DFT results

SCAN+rVV10 run on Se4 Sn2 Ta1 Te2 in P3m1 finished: DOS within ~0.2 eV of E_F = 0.511 states/eV per atom
DFT (PBEsol) run on CaLiAs in P-6m2 finished: volume per atom = 20.9 Å3/atom
hybrid DFT (HSE06) run on Ag1 Ni1 Sr2 in P6_3/mmc, using the Sr2NiCu cell parameters finished: calculated band gap = 0.00 eV
DFT (LDA) run on Ca2 Mo1 O6 Sc1 in C2/m (remark: doubtful) finished: maximum site-projected spin moment = 0.000 μ_B
PET-OMAD-S (machine-learned potential) run on Al1 P1 S2 in P2/c finished: E_f = -0.40 eV/atom
DSH run on C7H6P2 in P2_1 finished: calculated band gap = 4.23 eV
MACE-MPA-0 (machine-learned potential) run on Cu4 Ir3 Ta3 in P3m1 (remark: without LO-TO splitting) finished: top zone-centre optical mode = 180 cm^-1
DFT (r2SCAN) run on chalcopyrite cadmium silicon diarsenide in I-42d finished: K_0 = 68 GPa
MGGAC run on As1 Ba2 F2 Mg2 Sb1 in P4mm finished: conduction-band effective mass = 0.40 m_e
N12 run on As2 Fe1 Ni1 Zr4 in Pm finished: DOS within ~0.2 eV of E_F = 0.847 states/eV per atom
rVV10 run on C10H14FeN4O12 in P-1, at 2 GPa (remark: without LO-TO splitting) finished: top zone-centre optical mode = 3471 cm^-1
r2SCAN-L run on W3CP in Cmcm finished: DOS within ~0.2 eV of E_F = 0.557 states/eV per atom
DFT (PBEsol) run on Au9 Cu2 Mn1 in P4/mmm, pressure: 15 GPa finished: DOS within ~0.4 eV of E_F = 0.367 states/eV per atom, spin polarisation near the Fermi level = -30.92 %, maximum site-projected spin moment = 3.845 μ_B
AM05 run on Ag1 Cu1 In2 Te4 in I-42m (remark: doubtful: it includes the strain energy of another functional's geometry) finished: E_f = -0.22 eV/atom
PET-MAD-S 1.6+D3(BJ) (machine-learned potential) run on ordered Mg0.5Zn0.5Te in Pmn2_1, under uniaxial strain of +2% in the [100] direction finished: E_strained − E_unstrained = 1.742 meV per atom, uniaxial stress σ (positive in tension) = 0.909 GPa
PBEsol+DMFT run on Cr1 Cu1 Te2 in R-3m, pressure: 4 GPa finished: max. long-lived d moment (PM state) = 3.063 μ_B, largest instantaneous d-shell magnetic moment = 3.323 μ_B